| formula | space group | case | theory | remark | result |
|---|---|---|---|---|---|
| t-HfO2 (100) slab in vacuum (P42/nmc, 8 cation layers) | - | indexing cell: 3.6 × 3.6 × 5.2 Å, surface substitution: O → 2 F, count on each face: 3 per 37 Å² cell | r²SCAN+rVV10 | not checked against measurements; it may have no barrier to the lower form; only metastable | mean bond length of F bound to 1 cation (at the face with the higher vacuum level) 1.89 Å; mean Bader charge of F bound to 1 cation (at the face with the higher vacuum level) -0.66 e; mean bond length of fluorine with 3 cation neighbours on the face of higher vacuum level E_vac 2.28 Å; avg. F Bader charge (bound to 3 cations, higher-E_vac face) -0.78 e; mean bond length of oxygen with 3 cation neighbours on the face of higher vacuum level E_vac 2.06 Å; avg. O Bader charge (bound to 3 cations, higher-E_vac face) -1.26 e |
| amorphous InGaZnO4 of low density (5.53 g/cm³) | - | In atom (neighbours O at 2.08, 2.09, 2.10, 2.11 and 2.23 Å; nearest metal Zn at 3.12 Å; 4.37 Å from the defect) at an O vacancy holding one H (charge 0; as H on metal; the missing O was bonded to 3 In and 1 Ga; nearest metals Ga at 1.9 Å, In at 2.6 Å, In at 2.6 Å, In at 3.2 Å and Ga at 3.2 Å) | LAK on r²SCAN geometries | not checked against measurements; a learned potential made the glass; the isotropic part lacks core polarization; this form is never the stable one in HSE06 | isotropic hyperfine parameter a for In-115 21.9 MHz; ¹¹⁵In hyperfine coupling tensor principal component (smallest in magnitude) 20.2 MHz; principal value of A(¹¹⁵In) with the second-largest magnitude 20.4 MHz; principal value of A(¹¹⁵In) with the largest magnitude 25.1 MHz |
| EtNH2 adsorbed on amorphous SiO2 with 4.1 OH per nm² | - | molecular adsorption, coverage 0.69 nm⁻² | ωB97M-V//r²SCAN+rVV10 | the same calculation in r2SCAN+rVV10 missed its lab check; one small patch, and a learned potential made the glass; the surface is metastable, as it has a lower form | adsorption energy, negative when adsorption is favourable -1.03 eV |
| inward diffusion of N at the Si-terminated C54-TiSi2(111) surface | - | axes a < b < c, the most weakly bound atom of an adsorbed layer of 4.4 N atoms/nm² (3 per cell), with the others left on the surface, from its most stable site on the surface to that up to 2.15 Å deep | BEEF-vdW + harmonic transition-state theory on rescaled rev-vdW-DF2 geometries and vibrations | not checked against measurements; the clean surface is partly reconstructed | log10 k (k in s⁻¹) at 200 °C -3.4; log10 k (k in s⁻¹) at 300 °C -0.6; log10 k (k in s⁻¹) at 400 °C 1.4 |
| dissociative electron attachment to gas-phase GaH(OH) producing GaH⁻ and OH | - | - | PBE0-D3(BJ)//ωB97X-D3(BJ) | not checked against measurements | thermochemical onset at 0 K 2.71 eV |
| RuH(PF2) adsorbed on the Ru (0001) facet | - | - | optB88-vdW//rev-vdW-DF2 | the same calculation in rev-vdW-DF2 missed its lab check | energy of formation from Ru(s), HF(g), PH3(g) and H2(g) -2.10 eV |
| B-niobia | - | Li interstitial | r²SCAN with HSE06 band edges + a polaron self-interaction correction | a lower state may be missing; the host's gap is unsure | charge-state transition level (+/0) referenced to the VBM 3.89 eV; charge-state transition level (+/0) under the CBM 0.17 eV |
| amorphous Si3N4 with surface densities of 4.3 NH2 and 4.3 NH per nm² | - | reaction N-H* + HfCl4 → N-HfCl3* + HCl at a full inhibitor layer of butanoic acid (bound by nPrCOOH + NH2* → C4H7O2* + NH3; 4.3 per nm²), less one molecule per cell,, surface cell area 1.16 nm² | r²SCAN+rVV10 | not checked against measurements; its edge-sharing tetrahedra may be unusually reactive; one patch of a glass that a learned potential made; the slab has a lower form | TS energy relative to separated reactants 0.14 eV; surface reaction barrier starting from the adsorbed state 1.64 eV; inhibitor-induced shift in transition-state energy (inhibited minus uninhibited surface, each at its best site) 1.43 eV; energy change of reaction from isolated reactants to adsorbed products -0.45 eV; energy of the separated products relative to the separated reactants -0.27 eV |
| Ba5Pb3 | I4/mcm | geometry optimized at the r²SCAN level | r²SCAN + Boltzmann transport with a constant mean free path | this method missed its lab check; the structure isn't fully relaxed; its Fermi surface is small, so slight doping could change this greatly; the bands' parts of the mean Hall coefficient nearly cancel, so unequal scattering could change even its sign; so anisotropic that a polycrystal's value can lie far from the mean | weak-field ordinary Hall coefficient at 295 K with the magnetic field along the a axis -102 ×10⁻¹⁰ m³/C; RH (ordinary, B → 0, B ∥ c, T = 295 K, negative if electron-like) 161 ×10⁻¹⁰ m³/C; ordinary Hall effect (OHE) coefficient averaged over orientations at 295 K (weak field, negative for electrons) -14.7 ×10⁻¹⁰ m³/C |
| α-aluminium oxide | - | Sc replacing Al, neutral defects, 1 × 10²⁰ cm⁻³, directionally averaged | r²SCAN + T-matrix and Boltzmann transport | this method missed its lab check | κ_lat at 300 K with the defects modeled as pure mass disorder 38.0 W m⁻¹ K⁻¹; lattice thermal conductivity κL at 300 K including only the force-constant perturbation of the defect 36.0 W m⁻¹ K⁻¹ |
| polar Pca2₁ phase of Hf0.5Zr0.5O2 with 3.12 cat.% Ca and compensating vacancies on 1.56% of O sites | - | film orientation (001), biaxial strain +3%, alloy model: one Zr16Hf15CaO63 SQS, domain state: single, tensor axes: 1 = long axis, 3 = P direction from the fluorite reference | LDA | not checked against measurements | piezoelectric tensor component e33 -2.32 C m⁻²; piezoelectric tensor component e31 -2.79 C m⁻²; piezoelectric tensor component e32 -1.99 C m⁻²; piezoelectric tensor component e15 -0.57 C m⁻²; piezoelectric tensor component e24 0.44 C m⁻² |
| clean tungsten (110) surface | - | tetrakis(ethylmethylamido)hafnium adsorbed on a full inhibitor layer of butanal (bound by butanal → C4H7O* + ½ H2; 4.0 per nm²), surface cell area 1.48 nm² | optB88-vdW//r²SCAN+rVV10 | not checked against measurements | E_ads of the molecule (negative = bound) -0.92 eV |